Computed values

* amorphous InGaZnO4 of low density (5.24 g/cm³), O atom (bonded to 1 In, 1 Ga and 1 Zn; 3.26 Å from the defect) at interstitial H (charge +1; as a hydroxyl; nearest metals Zn at 2.6 Å, Zn at 2.6 Å, In at 2.8 Å, In at 2.9 Å and Ga at 3.2 Å): r²SCAN (remark: such values missed their lab check; a learned potential made the glass) ¹⁷O NMR quadrupolar coupling parameter C_Q -5.32 MHz, EFG asymmetry parameter η 0.75